DFT results

Crystal	Space group	System	Method	Result
Sr$_3$P$_4$	Fdd2	temperature: 300	r2SCAN meta-GGA	lattice thermal conductivity in its best direction at 300 K by the Boltzmann equation in r2SCAN 2.57 W/(m K); mean lattice thermal conductivity with one isotope of each element at 300 K by the Boltzmann equation in r2SCAN 2.31 W/(m K); share of the heat-carrying phonons' scattering that is by four-phonon collisions at 300 K by the Boltzmann equation in r2SCAN 7.5 %; free path beyond which half of the heat is carried at 300 K by the Boltzmann equation in r2SCAN 40.7 nm; lattice thermal conductivity along a at 300 K by the Boltzmann equation in r2SCAN 2.33 W/(m K); lattice thermal conductivity along b at 300 K by the Boltzmann equation in r2SCAN 2.01 W/(m K)
CaSi2O5	Pbam	-	r2SCAN meta-GGA	density 3.84 g/cm³; energy above competing phases 141 meV/atom; cohesive energy 6.24 eV/atom
Ru$_3$ZnSi$_2$	P-3m1	-	r2SCAN meta-GGA	bulk modulus 259 GPa
SrCuSn$_2$	Cmcm	-	r2SCAN meta-GGA	root-mean-square Fermi velocity 7.99 10⁵ m/s; plasma frequency along a 5.48 eV; plasma frequency along b 2.32 eV; plasma frequency along c 5.38 eV
Be$_2$GeSiAs$_4$	I-4	-	strained cells' stresses (r2SCAN)	longitudinal modulus, as AMSET was given it 153 GPa
Ni4GaGe3	Pmc21	-	r2SCAN, from the Fermi surface	mean plasma frequency 4.46 eV
ScInS$_3$	R3m	-	vdW-DF-cx	computed band gap 1.44 eV
Mn3Fe2	R-3m	-	r2SCAN meta-GGA	volume 13.5 Å³ per atom
ferrous thiocyanate	C2/m	(001) surface	r2SCAN meta-GGA	ionization energy 5.23 eV
WNi$_9$Ga$_2$	P4/mmm	-	r2SCAN meta-GGA	magnetic moment 0.00 μB per atom
Ti2NbSn	Cmcm	(130) surface	DFT (PBEsol)	surface energy 2.00 J/m²
Ga$_3$S$_4$	P-43m	-	r2SCAN+rVV10	width of the clear window above the lowest plasmon 1.14 eV; width of the hyperbolic range of photon energy 0.00 eV; chroma C* 22; lightness L* 35; redness a* -7; yellowness b* -21
Ba3Sc2O5I2	I4/mmm	-	HSE06+D3	magnetic moment 0.00 μB per atom
Hf4CoPt	I422	-	Meep, on r2SCAN	wire-grid extinction ratio at 365 nm 25.5 dB; wire-grid transmittance at 365 nm 66 %
Ca$_5$Au$_2$N$_4$	P4/ncc	-	AMSET (on r2SCAN's bands)	mobility of electrons in the photodiode 15.8 cm²/(V s); mobility of holes in the photodiode 2.7 cm²/(V s)
Au2SiO3	Cmcm	-	r2SCAN meta-GGA	bulk modulus 54 GPa